Calculated properties

intermetallic Rh3Pt4Cu2 in P-3m1, trigonal was studied in DFT (PBEsol), where its magnetic moment equals 0.00 μ_B/atom.
Within DFT (r2SCAN), the lithium niobium sulfide Li3NbS4 in I-42m, tetragonal is found to have a magnetic moment of 0.00 μ_B/atom.
magnesium metaborate (MgB2O4) in P21/c, monoclinic was studied in DFT (r2SCAN), where its magnetic moment equals 0.00 μ_B/atom.
Within DFT (PBE), SnI2Cl4 in C222, orthorhombic is found to have a magnetic moment of 0.00 μ_B/atom.
Within r2SCAN+rVV10, K2Li(BF4)3 in P-3c1, trigonal is found to have a magnetic moment of 0.00 μ_B/atom.
intermetallic Mg2RhGa in Fm-3m, cubic was studied in DFT (PBEsol), where its magnetic moment equals 0.00 μ_B/atom.
SrB2S4 in I422, tetragonal was studied in DFT (r2SCAN), where its magnetic moment equals 0.00 μ_B/atom.
BaSb2Te4 in P4/mmm, tetragonal was studied in r2SCAN+rVV10, where its magnetic moment equals 0.00 μ_B/atom.